Simulation summary

Compound, Space group, System, Method, Remark, Result
Fe2Sc4SiGe3, Cm, -, r2SCAN, -, mean distance from Si to its 10 nearest neighbours 2.713 Å; mean distance from Ge to its 10 nearest neighbours 2.739 Å
BaAgF5, "P-1, #2", "(010) surface, 13.5 Å film", r2SCAN+D3(BJ)-ATM, -, electron affinity 6.60 eV
Ti2Pt6Cu3Ag, "Cm, #8", -, PET-OMAD-S (machine-learned potential), -, transverse speed of sound in a polycrystal 2.317 km/s; elastic Debye temperature 319.4 K
V4GaGeC2, "P-6m2, #187", "(11-20) surface, 5.9 Å film", PBEsol, -, work function 4.04 eV
Pt2Sn3, R-3c, "(10-11) surface, 8.3 Å film", r2SCAN+SOC, -, computed band gap 0.00 eV
TiFe3Al2, "P4/mmm, #123", -, PET-OMat-S (machine-learned potential), -, shear modulus (Hill average) 85.73 GPa; Young's modulus (Hill average) 218.3 GPa; elastic constant C11 244.5 GPa; elastic constant C12 108.8 GPa; elastic constant C13 120.2 GPa; elastic constant C33 258.5 GPa
La6In2Al, "P-62m, #189", -, PET-MAD-S 1.6 (machine-learned potential), -, shear modulus (Hill average) 15.06 GPa; Young's modulus (Hill average) 40.48 GPa; elastic constant C11 63.77 GPa; elastic constant C12 39.63 GPa; elastic constant C13 32.34 GPa; elastic constant C33 55.28 GPa
Mg3Zr2Ga3, Pmmm, "neutral Zr vacancy, 32-atom cell, from the pure elements", rSCAN, doubtful: it includes the strain energy of another functional's geometry, formation energy 2.16 eV
YPt4Ge, Pmma, "(001) surface, 6.8 Å film", r2SCAN, -, mean distance to the nearest neighbour 2.608 Å; distance between the film's outermost nuclei 4.841 Å; shortest distance between two atoms 2.479 Å
Ba4Li3AgCu4As8, "I-42m, #121", -, SevenNet-0 (machine-learned potential), -, transverse speed of sound in a polycrystal 1.944 km/s; elastic Debye temperature 233.8 K
InPbClI2, "Cmcm, #63", "2D form, 2 layers", r2SCAN+rVV10, -, mean electron effective mass 0.55 electron masses
tungsten(IV) telluride, "P-6m2, #187", "2D form, 1 layer", rev-vdW-DF2, -, electron affinity 3.77 eV